Simulation summary

rhombohedral Ba4Ga2HfO12Te [R-3m]; HSEsol; ΔE_f -2.60 eV per atom
monoclinic Ga2S2Se2Zn [C2]; r2SCAN+rVV10; ΔE_f -0.80 eV per atom